AuTa2S4 (space group Imm2)
functional: DFT-r2SCAN
spectral reflectance R(λ) at 450 nm: 29 %
spectral reflectance R(λ) at 550 nm: 27 %
spectral reflectance R(λ) at 633 nm: 31 %
spectral reflectance R(λ) at 650 nm: 32 %

trigonal La$_2$Pt$_6$Al (space group P$\bar{3}$m1, No. 164)
functional: DFT-r2SCAN
spectral reflectance R(λ) at 450 nm: 53 %
spectral reflectance R(λ) at 550 nm: 55 %
spectral reflectance R(λ) at 633 nm: 53 %
spectral reflectance R(λ) at 650 nm: 53 %

monoclinic Ba$_3$Pt$_4$Ga$_2$ (space group C2/m, No. 12)
functional: DFT-r2SCAN
spectral reflectance R(λ) at 450 nm: 42 %
spectral reflectance R(λ) at 550 nm: 46 %
spectral reflectance R(λ) at 633 nm: 48 %
spectral reflectance R(λ) at 650 nm: 47 %

SrRuN3 (space group P2/m)
functional: DFT-r2SCAN
spectral reflectance R(λ) at 450 nm: 46 %
spectral reflectance R(λ) at 550 nm: 43 %
spectral reflectance R(λ) at 633 nm: 41 %
spectral reflectance R(λ) at 650 nm: 41 %

rhombohedral AgNiSe$_2$ (space group R$\bar{3}$m, No. 166)
functional: DFT-r2SCAN
spectral reflectance R(λ) at 450 nm: 42 %
spectral reflectance R(λ) at 550 nm: 50 %
spectral reflectance R(λ) at 633 nm: 54 %
spectral reflectance R(λ) at 650 nm: 54 %

hexagonal LaPtZn (space group P$\bar{6}$m2, No. 187)
functional: DFT-r2SCAN
spectral reflectance R(λ) at 450 nm: 47 %
spectral reflectance R(λ) at 550 nm: 49 %
spectral reflectance R(λ) at 633 nm: 64 %
spectral reflectance R(λ) at 650 nm: 66 %

cubic BaTaO$_3$ (space group Pm$\bar{3}$m, No. 221)
functional: DFT-r2SCAN
spectral reflectance R(λ) at 450 nm: 1 %
spectral reflectance R(λ) at 550 nm: 21 %
spectral reflectance R(λ) at 633 nm: 58 %
spectral reflectance R(λ) at 650 nm: 75 %

orthorhombic ErPdSn (space group Pnma, No. 62)
functional: DFT-r2SCAN
spectral reflectance R(λ) at 450 nm: 38 %
spectral reflectance R(λ) at 550 nm: 45 %
spectral reflectance R(λ) at 633 nm: 51 %
spectral reflectance R(λ) at 650 nm: 51 %

hexagonal BaCu$_2$Al (space group P6$_3$/mmc, No. 194)
functional: DFT-r2SCAN
spectral reflectance R(λ) at 450 nm: 39 %
spectral reflectance R(λ) at 550 nm: 62 %
spectral reflectance R(λ) at 633 nm: 68 %
spectral reflectance R(λ) at 650 nm: 68 %

tetragonal LaZn$_4$Si$_3$ (space group P4/mmm, No. 123)
functional: DFT-r2SCAN
spectral reflectance R(λ) at 450 nm: 57 %
spectral reflectance R(λ) at 550 nm: 56 %
spectral reflectance R(λ) at 633 nm: 59 %
spectral reflectance R(λ) at 650 nm: 60 %

monoclinic Zr$_4$CON$_2$ (space group P2/m, No. 10)
functional: DFT-r2SCAN
spectral reflectance R(λ) at 450 nm: 47 %
spectral reflectance R(λ) at 550 nm: 74 %
spectral reflectance R(λ) at 633 nm: 78 %
spectral reflectance R(λ) at 650 nm: 79 %

rhombohedral BiCoS$_2$ (space group R$\bar{3}$m, No. 166)
functional: DFT-r2SCAN
spectral reflectance R(λ) at 450 nm: 57 %
spectral reflectance R(λ) at 550 nm: 48 %
spectral reflectance R(λ) at 633 nm: 52 %
spectral reflectance R(λ) at 650 nm: 52 %